Calculated properties

RhTeBr (P3m1); r²SCAN+rVV10; elastic constant C33 27.69 GPa; elastic constant C44 8.65 GPa; Poisson's ratio (Voigt–Reuss–Hill average) 0.289
BaGa2GeO6 (R-3); DFT-PBEsol; elastic constant C33 179.6 GPa; elastic constant C44 24.49 GPa; Poisson's ratio (Voigt–Reuss–Hill average) 0.302; polycrystalline P-wave velocity 5.783 km/s; transverse acoustic velocity vT in polycrystalline form 3.078 km/s; elastic Debye temperature θD 427.0 K
CsClF (I4/mmm, no. 139); BEEF-vdW; elastic constant C33 36.12 GPa; elastic constant C44 3.74 GPa; Poisson's ratio (Voigt–Reuss–Hill average) 0.324; polycrystalline P-wave velocity 2.695 km/s; transverse acoustic velocity vT in polycrystalline form 1.374 km/s; elastic Debye temperature θD 145.2 K
Pt5CdSi (P4/mmm, no. 123); SG4; elastic constant C33 305.6 GPa; elastic constant C44 71.06 GPa; Poisson's ratio (Voigt–Reuss–Hill average) 0.358; polycrystalline P-wave velocity 4.358 km/s; transverse acoustic velocity vT in polycrystalline form 2.049 km/s; elastic Debye temperature θD 275.0 K
ZnBr2 (P-3m1); rev-vdW-DF2; elastic constant C33 25.71 GPa; elastic constant C44 5.61 GPa; Poisson's ratio (Voigt–Reuss–Hill average) 0.295
In2GaBN4 (I-42m, no. 121); DFT-r2SCAN; elastic constant C33 305.5 GPa; elastic constant C44 120.5 GPa; Poisson's ratio (Voigt–Reuss–Hill average) 0.281; polycrystalline P-wave velocity 6.988 km/s; transverse acoustic velocity vT in polycrystalline form 3.856 km/s; elastic Debye temperature θD 566.0 K
In4Te2SeS (R3m, no. 160); HSE06+D3(BJ); elastic constant C33 42.73 GPa; elastic constant C44 15.34 GPa; Poisson's ratio (Voigt–Reuss–Hill average) 0.265
InAl5PSb5 (P3m1, no. 156), lattice fixed to that of InGa5PSb5; DFT-r2SCAN; elastic constant C33 120.2 GPa; elastic constant C44 28.09 GPa; Poisson's ratio (Voigt–Reuss–Hill average) 0.278; polycrystalline P-wave velocity 4.854 km/s; transverse acoustic velocity vT in polycrystalline form 2.692 km/s; elastic Debye temperature θD 292.5 K
Mg2RhAl3 (R-3m, no. 166); DFT-HSE06; elastic constant C33 227.9 GPa; elastic constant C44 67.95 GPa; Poisson's ratio (Voigt–Reuss–Hill average) 0.229; polycrystalline P-wave velocity 6.934 km/s; transverse acoustic velocity vT in polycrystalline form 4.110 km/s; elastic Debye temperature θD 530.5 K
Pt5AlGe (P4/mmm, no. 123), lattice fixed to that of Pt5InGe; DFT-PBEsol; elastic constant C33 239.6 GPa; elastic constant C44 80.00 GPa; Poisson's ratio (Voigt–Reuss–Hill average) 0.324; polycrystalline P-wave velocity 4.107 km/s; transverse acoustic velocity vT in polycrystalline form 2.094 km/s; elastic Debye temperature θD 276.5 K
Tl2MgCl2I2 (I4/mmm, no. 139), at p = 1.5 GPa; DFT-HSE06; elastic constant C33 47.87 GPa; elastic constant C44 5.79 GPa; Poisson's ratio (Voigt–Reuss–Hill average) 0.322; polycrystalline P-wave velocity 2.744 km/s; transverse acoustic velocity vT in polycrystalline form 1.407 km/s; elastic Debye temperature θD 150.0 K
SrMgSSe (R3m, no. 160); DFT-PBEsol; elastic constant C33 102.6 GPa; elastic constant C44 37.39 GPa; Poisson's ratio (Voigt–Reuss–Hill average) 0.267; polycrystalline P-wave velocity 5.039 km/s; transverse acoustic velocity vT in polycrystalline form 2.840 km/s; elastic Debye temperature θD 329.6 K
MoRu5Si4 (P4/mmm); DFT-PBEsol; elastic constant C33 503.2 GPa; elastic constant C44 90.76 GPa; Poisson's ratio (Voigt–Reuss–Hill average) 0.310; polycrystalline P-wave velocity 6.937 km/s; transverse acoustic velocity vT in polycrystalline form 3.640 km/s; elastic Debye temperature θD 519.7 K
La3O (P6322); DFT-r2SCAN; elastic constant C33 72.73 GPa; elastic constant C44 16.28 GPa; Poisson's ratio (Voigt–Reuss–Hill average) 0.338; polycrystalline P-wave velocity 3.312 km/s; transverse acoustic velocity vT in polycrystalline form 1.640 km/s; elastic Debye temperature θD 180.7 K
La3CuSnS7 (P63, no. 173); DFT-HSE06; elastic constant C33 61.79 GPa; elastic constant C44 33.39 GPa; Poisson's ratio (Voigt–Reuss–Hill average) 0.290; polycrystalline P-wave velocity 4.431 km/s; transverse acoustic velocity vT in polycrystalline form 2.411 km/s; elastic Debye temperature θD 279.8 K
LaPdAl5 (P4/mmm, no. 123); vdW-DF3-opt1; elastic constant C33 172.4 GPa; elastic constant C44 46.13 GPa; Poisson's ratio (Voigt–Reuss–Hill average) 0.234; polycrystalline P-wave velocity 5.731 km/s; transverse acoustic velocity vT in polycrystalline form 3.377 km/s; elastic Debye temperature θD 414.0 K
Zr2Pd2InP (I-42d); DFT-r2SCAN; elastic constant C33 183.0 GPa; elastic constant C44 60.07 GPa; Poisson's ratio (Voigt–Reuss–Hill average) 0.327; polycrystalline P-wave velocity 5.183 km/s; transverse acoustic velocity vT in polycrystalline form 2.630 km/s; elastic Debye temperature θD 324.2 K
alpha-GaAgO2; DFT-r2SCAN; elastic constant C33 451.1 GPa; elastic constant C44 13.56 GPa; Poisson's ratio (Voigt–Reuss–Hill average) 0.362
CsK2Cl3 (P-3m1); DFT-PBEsol; elastic constant C33 25.22 GPa; elastic constant C44 13.35 GPa; Poisson's ratio (Voigt–Reuss–Hill average) 0.282; polycrystalline P-wave velocity 3.302 km/s; transverse acoustic velocity vT in polycrystalline form 1.819 km/s; elastic Debye temperature θD 187.0 K
MoWC2 (P-6m2); HSEsol; elastic constant C33 1033 GPa; elastic constant C44 333.5 GPa; Poisson's ratio (Voigt–Reuss–Hill average) 0.212; polycrystalline P-wave velocity 8.117 km/s; transverse acoustic velocity vT in polycrystalline form 4.909 km/s; elastic Debye temperature θD 748.2 K
Li6AsP (P-6m2, no. 187); DFT (LDA); elastic constant C33 107.9 GPa; elastic constant C44 25.30 GPa; Poisson's ratio (Voigt–Reuss–Hill average) 0.167; polycrystalline P-wave velocity 6.508 km/s; transverse acoustic velocity vT in polycrystalline form 4.116 km/s; elastic Debye temperature θD 552.8 K
Ti2FeIr2PdTl2 (P-4m2); DFT-HSE06; elastic constant C33 276.1 GPa; elastic constant C44 92.36 GPa; Poisson's ratio (Voigt–Reuss–Hill average) 0.323; polycrystalline P-wave velocity 4.607 km/s; transverse acoustic velocity vT in polycrystalline form 2.354 km/s; elastic Debye temperature θD 313.8 K
Ca2Ir4ZnSn3 (P-4m2); DFT-PBEsol; elastic constant C33 180.1 GPa; elastic constant C44 25.95 GPa; Poisson's ratio (Voigt–Reuss–Hill average) 0.400; polycrystalline P-wave velocity 3.856 km/s; transverse acoustic velocity vT in polycrystalline form 1.573 km/s; elastic Debye temperature θD 194.6 K
WPdTe3Se (P3m1); DFT-PBEsol; elastic constant C33 29.77 GPa; elastic constant C44 12.65 GPa; Poisson's ratio (Voigt–Reuss–Hill average) 0.303; polycrystalline P-wave velocity 2.624 km/s; transverse acoustic velocity vT in polycrystalline form 1.395 km/s; elastic Debye temperature θD 161.8 K